[RPBE on rescaled r2SCAN geometries] Rh (Fm-3m), cleavage through a sheet of Pb on Rh sites in the (111) plane, 4.0 Pb per nm² or 1 per 4 primitive cells of the plane, neutral cell, cut between atomic planes 2.19 Å apart (remark: the same calculation in r2SCAN missed its lab check; may be of another magnetic state): segregation energy per Pb atom from the bulk to the relaxed fracture surface (negative for an embrittler) = -2.13 eV, change in relaxed work of separation ΔW_sep/W_sep,0 relative to the pure crystal = -36.3 %